Task: estimate the r²SCAN+U+rVV10 result for KCu2HfBr8 [P-1].
Answer: potassium 3p occupation number per atom 6.0, potassium 3p band centre (filled states only, valence band top at zero) -12.69 eV, copper 3d occupation number per atom 9.7, copper 3d band centre (filled states only, valence band top at zero) -2.56 eV, hafnium 5d occupation number per atom 2.5 and bromine 4p occupation number per atom 5.4

Q: What does r²SCAN+rVV10 give for Tl₂NbOCl₅ [I4mm, no. 107]?
A: The thallium 6s occupation number per atom is 2.0, the thallium 6s band centre (filled states only, valence band top at zero) is -2.80 eV, the thallium 6p occupation number per atom is 0.5, the thallium 6p band centre (filled states only, valence band top at zero) is -2.30 eV, the niobium 4d occupation number per atom is 2.9 and the niobium 4d band centre (filled states only, valence band top at zero) is -3.35 eV.

Task: estimate the r2SCAN result for V₂Ru₅As [Pbam, no. 55].
Answer: arsenic 4p occupation number per atom 3.4 and As 4p-band center vs. EF (occupied states) -5.60 eV

Q: What does r2SCAN give for IrPt₂B₂ [C2/m, no. 12]?
A: The iridium 5d occupation number per atom is 7.8, the Ir 5d-band center vs. EF (occupied states) is -4.06 eV, the platinum 5d occupation number per atom is 8.8, the Pt 5d-band center vs. EF (occupied states) is -3.98 eV, the boron 2p occupation number per atom is 2.4 and the B 2p-band center vs. EF (occupied states) is -5.81 eV.

Task: estimate the r²SCAN+rVV10 result for C₁₇H₁₆F₂O₂ [P1̄, no. 2].
Answer: carbon 2p occupation number per atom 2.8, carbon 2p band centre (filled states only, valence band top at zero) -4.80 eV, hydrogen 1s occupation number per atom 0.7, hydrogen 1s band centre (filled states only, valence band top at zero) -5.47 eV, oxygen 2p occupation number per atom 4.7 and oxygen 2p band centre (filled states only, valence band top at zero) -4.50 eV

Q: What does r2SCAN give for SrCaTi2O6 [Pmc21]?
A: The titanium 3d occupation number per atom is 2.0, the titanium 3d band centre (filled states only, valence band top at zero) is -3.11 eV, the oxygen 2p occupation number per atom is 5.1 and the oxygen 2p band centre (filled states only, valence band top at zero) is -2.07 eV.

Task: estimate the r2SCAN result for LaNiAuSn₂ [P4/nmm, no. 129].
Answer: gold 5d occupation number per atom 9.6, Au 5d-band center vs. EF (occupied states) -4.88 eV, tin 5s occupation number per atom 1.4, Sn 5s-band center vs. EF (occupied states) -7.75 eV, tin 5p occupation number per atom 2.9 and Sn 5p-band center vs. EF (occupied states) -3.01 eV

Task: estimate the r2SCAN result for Co₂AsTe [P6̄m2, no. 187].
Answer: cobalt 3d occupation number per atom 7.8, Co 3d-band center vs. EF (occupied states) -2.23 eV, arsenic 4s occupation number per atom 1.8, As 4s-band center vs. EF (occupied states) -11.35 eV, arsenic 4p occupation number per atom 3.7 and As 4p-band center vs. EF (occupied states) -3.92 eV

Task: estimate the r²SCAN+rVV10 result for Ba3TaP3O [Pnma].
Answer: barium 5p occupation number per atom 6.0, barium 5p band centre (filled states only, valence band top at zero) -12.70 eV, tantalum 5d occupation number per atom 3.5, tantalum 5d band centre (filled states only, valence band top at zero) -2.65 eV, phosphorus 3p occupation number per atom 4.4 and phosphorus 3p band centre (filled states only, valence band top at zero) -1.29 eV

Task: estimate the r²SCAN+rVV10 result for Rb₂NiS₂ [Immm, no. 71].
Answer: rubidium 4p occupation number per atom 6.0, rubidium 4p band centre (filled states only, valence band top at zero) -11.77 eV, nickel 3d occupation number per atom 8.8, nickel 3d band centre (filled states only, valence band top at zero) -1.36 eV, sulfur 3p occupation number per atom 5.0 and sulfur 3p band centre (filled states only, valence band top at zero) -2.97 eV

Task: estimate the r2SCAN result for La₆RhIr₂N [R3, no. 146].
Answer: lanthanum 5d occupation number per atom 1.9, La 5d-band center vs. EF (occupied states) -2.22 eV, lanthanum 4f occupation number per atom 0.2, La 4f-band center vs. EF (occupied states) -2.14 eV, rhodium 4d occupation number per atom 8.4 and Rh 4d-band center vs. EF (occupied states) -2.39 eV

Task: estimate the r2SCAN result for CaAg₂Zn₂ [I4/mmm, no. 139].
Answer: silver 4d occupation number per atom 9.9, Ag 4d-band center vs. EF (occupied states) -5.08 eV, zinc 3d occupation number per atom 10 and Zn 3d-band center vs. EF (occupied states) -7.57 eV